Computed values

[r2SCAN] Ta5N6 (space group P6_3/mcm, hexagonal), one excess Bi atom, kick-out configuration on an Ta site: QTAIM atomic charge q(Bi) = 1.74 e, local magnetic moment on Bi = 0 μ_B, trace of the relaxation volume tensor = 20.0 Å^3, nearest Bi–N separation = 2.19 Å
[r2SCAN] N_O defect near the interface between amorphous Al2O3 and the amorphous In3GaZn2O8 beneath it, d = 6.9 Å from interface 1 into a-In3GaZn2O8, first shell 1 Ga / 1 In / 2 Zn (remark: one site in one model; shallow levels aren't counted; includes a wider rearrangement of the stack; a more oxidized form may be more stable): preferred charge state for a Fermi level at the valence band top of amorphous In3GaZn2O8 = 5 e, equilibrium charge state at E_F = E_C in a-In3GaZn2O8 = -1 e
[HISS] m-HfO2, complex of hafnium-site silicon and hafnium-site silicon, spin state with total moment 0 μB for defect charge 0 and 1 μB for defect charge -1 (remark: one charge is never the lowest (negative U); one vibration describes it poorly; the host also self-traps holes; such values missed their lab check): PL band width W(0 K) for hole capture by the -1 state = 0.45 eV
[r²SCAN ΔSCF on r²SCAN+rVV10 geometries] α-cristobalite SiO2(101) with 4.9 Q³ silanols/nm², O atom (in CHO2Ru; bonded to C and Ru; accepting an H bond from O; one of 2 alike) of the adsorbed product of the step O-Ru(C5H5)* + HCOOH → O-Ru(O2CH)* + CpH (earlier: RuCp2 binds at O-H and loses Cp as CpH), θ = 0.61 nm⁻² (remark: not checked against measurements; the product may have lower forms): O 1s binding energy minus that of O bonded to C in gaseous HCOOH = -0.55 eV, O 1s CLS in the initial-state approximation, relative to O bonded to C in isolated HCOOH molecules = 1.28 eV, final-state effect on the O 1s core-electron binding energy shift from O bonded to C in gaseous HCOOH = -1.83 eV
[HSE06] 4H-SiC, complex of carbon-site boron and carbon-site sulfur, 4H polytype, charge 0, spin 1/2, on the hexagonal site of C and the quasi-cubic site of C, about C1 symmetry, nucleus: Si with 3 C at 1.84 Å and 1 S at 2.28 Å, with the most spin (remark: probably depends on the cell's size; the isotropic part lacks core polarization): Si-29 contact hyperfine constant = -45.8 MHz, b(²⁹Si) (A∥ = a + 2b) = -27.5 MHz
[HSE06 on r²SCAN geometries] non-crystalline InGaZnO4 formed by cooling at 3 kelvin per picosecond, O atom (bonded to 1 In, 1 Ga and 2 Zn; 3.61 Å from the defect) at an O vacancy holding one H (charge -1; as H on metal; the missing O was bonded to 3 Ga; nearest metals Ga at 1.7 Å, Ga at 2.0 Å, Ga at 2.2 Å, Ga at 3.0 Å and Zn at 3.3 Å) (remark: such values missed their lab check; a learned potential made the glass; metals trap two of the electrons, and in HSE06 such forms are almost never as stable as charge +1): C_Q(¹⁷O) = -2.61 MHz
[r2SCAN] Mo2C (space group Pbcn, orthorhombic), Ta impurity, Δμ_i ≤ 0 and vacancy E_f ≥ 0 as the only bounds on the rich limits, no limits from other compounds (remark: not checked against measurements): equilibrium E_a for interstitial diffusion from the ground-state site, Mo-rich = 7.75 eV, equilibrium E_a for interstitial diffusion from the ground-state site, C-rich = 8.00 eV
[rev-vdW-DF2] the reaction Ru(CH2CHCH2)2(cod)* → Ru(CH2CHCH2)2* + cod* on Ru(0001) precovered with 10.1 H per nm², 1.59 nm² cell, cod: 1,5-cyclooctadiene (remark: this method missed its lab check on clean surfaces' barriers; the search may have missed a lower arrangement of the layer; DFT didn't follow the whole path): energy barrier for the surface reaction from the adsorbed initial state = 1.76 eV, apparent activation barrier, referenced to the gas-phase reactant = 0.51 eV
[HSE06] monoclinic ZrO2 (space group P2_1/c, monoclinic), interstitial carbon atom, μ_tot(q = -1) = 1 μB, μ_tot(q = -2) = 0 μB, q = -1 in a metastable atomic configuration (remark: one charge is never the lowest (negative U); the host also self-traps holes; such energies were too low in their lab check): vertical emission energy for radiative capture of a hole by the defect in charge state -2 = 2.13 eV, vertical photoionisation energy for hole release from charge state -1 = 4.32 eV
[r²SCAN+rVV10//rev-vdW-DF2] the reaction H2O2* → OOH* + H* on Mo(110) precovered with 12.5 CO per nm², 1.12 nm² cell (remark: the same calculation in rev-vdW-DF2 missed its lab check on clean surfaces' barriers; the barrier may be far too high, as the path may not begin at the reactant's lowest pose; any barrier to entering the layer is left out; only an estimate, as no saddle converged; a reactant or product has no intact minimum): apparent activation barrier, referenced to the gas-phase reactant = -0.38 eV
[harmonic transition-state theory on optB88-vdW//rev-vdW-DF2] reaction of adsorbed RhCl(PF3)2 with adsorbed Al to give adsorbed Rh(PF3)2 and adsorbed AlCl on Rh(211) pre-covered with 5.6 Al atoms per nm², surface cell area 1.78 nm² (remark: the same calculation in rev-vdW-DF2 missed its lab check on clean surfaces' barriers; an adsorbed state may be short-lived; it may split as it lands; may be too fast, as any rise to the separated fragments isn't counted): log10 k_fwd (s⁻¹ per site, unit coverages) at 200 °C = 13.0, log10 k_fwd (s⁻¹ per site, unit coverages) at 300 °C = 13.0, log10 k_fwd (s⁻¹ per site, unit coverages) at 400 °C = 12.9
[RPBE//r²SCAN+rVV10] strained Ge(001)-2x1:H (−1.5% in-plane, negative for compression), reaction H* + H* → H2(g) (recombinative desorption) at neighbouring atoms of two dimers in one row (Ge-H and Ge-H), 2.48 nm² surface cell (remark: not checked against measurements): ΔE_rxn (separated products) = 1.08 eV, energy change of reaction up to the adsorbed products = 1.32 eV, desorption energy of the volatile product = -0.24 eV
[r²SCAN+rVV10] HfS2 (space group P-3m1, trigonal), 1T phase, slip plane (0001), shear direction [-1100], remaining stresses relaxed to zero (remark: the indices depend on the axes' setting, which may be turned 180° about c from the usual one): relative volume change at 17.5% shear strain = 5.5 %
[HSE06 + one-dimensional multiphonon theory] sapphire (Al2O3), aluminum-site technetium, spin state with total moment 2 μB for defect charge 0 and 1 μB for defect charge -1 (remark: such values missed their lab check badly, and real capture can be far faster): direct MPE electron capture cross section at 300 K (initial charge 0) = 4.2e-21 cm², direct MPE electron capture cross section at 150 K (initial charge 0) = 4.2e-21 cm², direct MPE electron capture cross section at 450 K (initial charge 0) = 7.1e-21 cm², direct multiphonon electron capture coefficient at 300 K for the defect in charge state 0 = 7.9e-14 cm³/s, activation energy of the electron capture cross-section near 300 K, charge state 0 = 0.02 eV
[ωB97M-V//r²SCAN+rVV10] pyridine adsorbed on bare anatase TiO2(001), molecular adsorbate, areal density 0.78 nm⁻² (remark: the real surface's reconstruction is left out; the surface is metastable, as it has a lower form; a bond of the surface opens): adsorbate binding energy E_b (more negative = stronger binding) = -1.61 eV
[PBEsol ΔSCF on HSE06 geometries] interface model of monoclinic HfO2(001) on a-SiO2, O atom (bonded to 1 Si at 1.60 Å and 1 Hf at 1.97 Å with an angle of 136°; 2.5 Å from the defect's centre; 0.8 Å into the amorphous SiO2 from the interface) at interstitial H (charge -1; 1.5 Å into the amorphous SiO2 from the interface) in a stack (remark: atoms' shifts narrowly missed their lab check; one small model of the interface; atoms move off their sites; includes this model's interface dipole): shift in the oxygen 1s binding energy from its average in the interior of the monoclinic HfO2 in the structure without the defect = -0.48 eV, initial-state contribution to the O 1s core-level shift relative to the average line inside defect-free monoclinic HfO2 = -1.21 eV, final-state (screening) contribution to the O 1s binding-energy shift with respect to the mean peak position inside the monoclinic HfO2 without the defect = 0.73 eV
[HSE06] (Li, Ta)-codoped w-GaN with Li on 4.17% and Ta on 4.17% of cation sites, relaxed lattice parameters and positions (zero stress), one Ga44Li2Ta2N48 SQS, no configurational averaging (remark: not checked against measurements): thickness-extensional coupling factor squared, k_t² = 2.0 %
[r²SCAN with HSE06 band edges] orthorhombic PbZrO3, zirconium-site cobalt, best-case growth conditions for incorporation, μ_Co = -1.77 eV and μ_Zr = -9.04 eV with the elemental standard states as zero (remark: an unsure finite-size correction; not checked against measurements): E_f(q = +7, E_F = E_VBM) = -1.64 eV
[RPBE//r²SCAN+rVV10] AlN(10-10) passivated with OH on Al and H on N, one on each top-layer atom, reaction O-H* + WF6 → O-WF5* + HF (first ligand exchange), 0.93 nm² surface cell (remark: not checked against measurements; other bonds change too): reactant adsorption energy (negative if bound) = 0.28 eV
[r²SCAN+rVV10] (Sr, Si)-codoped w-GaN with Sr on 25% and Si on 25% of cation sites, relaxed lattice parameters and positions (zero stress), one Ga24Sr12Si12N48 SQS, no configurational averaging: mean Z* of N normal to the c axis = -2.73 e, mean Z*_∥(N), parallel to c = -2.81 e
[LDA] perovskite (BaTiO3)_8 cell with 1 H inserted interstitially and In occupying 1 of the Ti positions, lowest-energy config. found, stress = 0, SG P1, pseudocubic a ≤ b ≤ c, single domain, 0 K, const. strain (remark: the same calculation in r2SCAN+rVV10 missed its lab check; seems to include a switch that may be irreversible; the cell is polar, so this may be a frozen ferroelectric's response): secant permittivity along a between ±1 MV/cm = 181, polarization change ΔP along a under 1 MV/cm applied in the dielectrically stiffer sense = 15.54 μC cm⁻², stored energy density ∫E dP from 0 to 1 MV/cm along a, in the stiffer sense = 5.07 J/cm³, polarization change ΔP along a under 1 MV/cm applied in the dielectrically softer sense = 16.32 μC cm⁻², W_st (1 MV/cm, E ∥ a, softer sense) = 8.13 J/cm³
[ωB97M-V//ωB97X-D3(BJ)] gas-phase dissociation GeMe3(dmp)⁺ (rearranged) → GeMe3⁺ + dmp, dmp: 3-dimethylaminopropyl (remark: not checked against measurements): reaction energy for dissociation at 0 K = 2.33 eV
[PBEsol] isolated Mg adatom on Pd(100): shortest interatomic distance to Pd at the top of the lowest hopping barrier = 2.45 Å, transition-state height above the clean surface's topmost atom, for the lowest-barrier hop = 1.94 Å, q_Bader at the saddle point of the easiest hop = 1.19 e, abs(m_s) of the adatom from Hirshfeld partitioning, saddle point of the lowest-barrier hop = 0.00 μ_B
[PBEsol] perovskite (BaTiO3)_8 cell with 1 H inserted interstitially and Ga occupying 1 of the Ti positions, lowest-energy config. found, stress = 0, SG P1, pseudocubic a ≤ b ≤ c, single domain, 0 K, const. strain (remark: the same calculation in r2SCAN+rVV10 missed its lab check; the cell is polar, so this may be a frozen ferroelectric's response): mean static dielectric constant ε_0 = 93.1, zero-frequency relative permittivity along a = 197, static permittivity ε_b = 46.4, static k value in the c direction = 36.0